TiSn2TaSe8 (C2/m), neutral tin on the selenium site (Sn(Se)) (site 3 of 4), 24-atom host supercell | r²SCAN+D3(BJ) | DOS within ~0.4 eV of EF: 0.375 states/eV per atom
Mg3Ga (Pmmn), neutral magnesium vacancy defect (Vac(Mg)) (site 1 of 2), 32-atom host supercell | GGA-PBEsol | DOS within ~0.4 eV of EF: 0.378 states/eV per atom
La2Au4GaSi3 (P-4m2), neutral lanthanum vacancy defect (Vac(La)), 30-atom host supercell | HSE06 | DOS within ~0.4 eV of EF: 0.334 states/eV per atom
Co4Ni2Cu (P3m1), silver substitutional on nickel (Ag(Ni)) (site 3 of 4), 25% Ag-doped | WC | DOS within ~0.4 eV of EF: 0.956 states/eV per atom | spin polarisation of the electronic states near the Fermi level: -58.96 % | total spin moment per cell: 14.7 μ_B | highest spin magnetic moment among all atomic sites: 1.678 μ_B
IrAg2CuAl4 (P3m1), gold substitutional on iridium (Au(Ir)), 1 of 4 replaced | SG4 | DOS within ~0.4 eV of EF: 0.217 states/eV per atom
AgAuSb2Te2 (Cm) | HSE06 (remark: doubtful: it relaxed to a cell whose proportions differ from the given one's by over 8%) | DOS within ~0.4 eV of EF: 0.164 states/eV per atom | ΔE_mix vs. C2/m AgSbTe and C2/m AuSbTe: 10.66 meV per atom
La3Te4 (I-43d), Br substituting for Te, 1 in 16 | r²SCAN+SOC | DOS within ~0.4 eV of EF: 0.729 states/eV per atom
Ta4V3C7 (R-3m), phosphorus substitutional on carbon (P(C)) (site 4 of 4), 14.3% P-doped | optB86b-vdW | DOS within ~0.4 eV of EF: 0.512 states/eV per atom
In5P3As2 (C2/m) | HSE06 | DOS within ~0.4 eV of EF: 0.399 states/eV per atom
Au3Cu (Pm-3m), Sc substituting for Au, 1 in 24 | N12 | DOS within ~0.4 eV of EF: 0.324 states/eV per atom
H-phase Ti2AlN, lead substitutional on titanium (Pb(Ti)), 6.25% Pb-doped | LDA | DOS within ~0.4 eV of EF: 0.447 states/eV per atom
FeCo3Pt4 (I4/mmm) | GGA-PBEsol | DOS within ~0.4 eV of EF: 1.050 states/eV per atom | spin polarisation of the electronic states near the Fermi level: -49.98 % | highest spin magnetic moment among all atomic sites: 3.021 μ_B
CaNi3CuAg (Amm2) | r²SCAN | DOS within ~0.4 eV of EF: 0.965 states/eV per atom | ΔE_mix vs. P6/mmm CaNi3Cu2 and P6/mmm CaNi3Ag2: 17.76 meV per atom
V2Pd (Fd-3m), neutral vanadium on the palladium site, 24-atom host supercell | N12 | DOS within ~0.4 eV of EF: 0.986 states/eV per atom
LaAu3In4 (P4/mmm) | HSE06 | DOS within ~0.4 eV of EF: 0.362 states/eV per atom
CsRbHgF6 (P3m1), neutral F interstitial, 27-atom cell | r²SCAN (remark: doubtful: the cells may differ in a second way, such as a distortion that only some of them made, so their differences needn't come from the stated change) | DOS within ~0.4 eV of EF: 0.463 states/eV per atom